Simulation summary

According to PBE+D3(BJ), monoclinic As2Br2ScV [No. 6] (remark: doubtful) has an effective mass of electrons of 2.06 m_e.